DFT results

With r2SCAN, we obtain for monoclinic B1 Fe1 Na1 O3 (C2/c) a largest single-site spin moment (m_max) of 3.640 μ_B.

Calculations on CrMoCSi (R3m) with PBEsol yield an electronic density of states near the Fermi level (within about 0.2 eV) of 0.827 states/eV per atom and an average Fermi velocity of 3.102 10⁵ m/s.

With PBEsol, we obtain for trigonal Ga1 In2 P2 Sb1 (P3m1) (applied [0001]–[112̄0] shear of +3%) an average distance from each atom to its closest neighbor of 2.496 Å, a smallest first-neighbour distance of phosphorus of 2.356 Å and a maximum distance from P to its first-shell neighbors of 2.574 Å.

With PBEsol, we obtain for Hf2Ru2VN5 (I4/mmm) (on the lattice of Hf2Ti2VN5) a DOS spin polarization near E_F of 25.18 % and a largest single-site spin moment (m_max) of 0.785 μ_B.

Calculations on monoclinic Ge1 Mg2 O6 Ti1 (Cc) with r2SCAN yield a theoretical density of 3.654 g cm⁻³, an average distance from each atom to its closest neighbor of 1.817 Å, a cell parameter a of 10.70 Å, a b-axis lattice constant of 8.872 Å, a length of lattice vector c of 5.549 Å and an angle β between the conventional lattice vectors a and c of 113.8 °.

Calculations on hexagonal Al1 B1 N2 (P6̄m2) (P = 2 GPa) with PBE+D3(BJ) yield a cell parameter a of 2.861 Å, a length of lattice vector c of 6.435 Å, a theoretical density of 2.396 g cm⁻³, an average distance from each atom to its closest neighbor of 1.652 Å, a smallest first-neighbour distance of nitrogen of 1.652 Å and a maximum distance from N to its first-shell neighbors of 1.652 Å.

With LDA, we obtain for trigonal lithium niobate ([11̄00] axis strained uniaxially by -2%) (remark: doubtful) an effective mass of electrons of 1.30 m_e.

With PET-OMat-S (machine-learned potential), we obtain for hexagonal zinc sulfide (-1% (101̄0) biaxial strain) an E(ε) − E(0) of 1.754 meV atom⁻¹ and a ⟨σ_∥⟩ (tension positive) of -1.366 GPa.

Calculations on rhombohedral Ge9 Si1 (R3m) (-1% (0001) biaxial strain) with GFN1-xTB (tight binding) yield an E(ε) − E(0) of 2.159 meV atom⁻¹ and a ⟨σ_∥⟩ (tension positive) of -1.456 GPa.

Calculations on monoclinic Ge1 In2 O7 Sn1 (Cm) with MACE-MPA-0 (machine-learned potential) yield a lowest Γ-point phonon frequency excluding acoustic modes (imaginary reported as negative) of 74.73 cm⁻¹.

With LDA, we obtain for cubic perovskite sodium tantalate (remark: doubtful) an effective mass of electrons of 0.38 m_e.

With PBE, we obtain for monoclinic Ge1 Mo1 Ni1 Si1 (P2₁/m) a ΔE_f of -0.24 eV per atom.

Calculations on orthorhombic Ni1 Pt1 Si2 (Pmc2₁) ([010] axis strained uniaxially by +2.4%) with CHGNet 0.3.0 (machine-learned potential) yield an average volume per atom of 13.9 Å³ per atom.

With PBEsol, we obtain for ZrGeO4 (P4/nbm) a lowest Γ-point phonon frequency excluding acoustic modes (imaginary reported as negative) of 136.8 cm⁻¹.

Calculations on Pb2CoZnS4 (P4/mmm) with LDA (remark: doubtful: it includes the strain energy of another functional's geometry) yield a ΔE_f of -0.29 eV per atom.

With PBE, we obtain for Hf2CSi (R-3m) (+2.25% shear strain between [11-20] and [0001]) an average distance from each atom to its closest neighbor of 2.401 Å, a smallest first-neighbour distance of carbon of 2.280 Å and a maximum distance from C to its first-shell neighbors of 2.288 Å.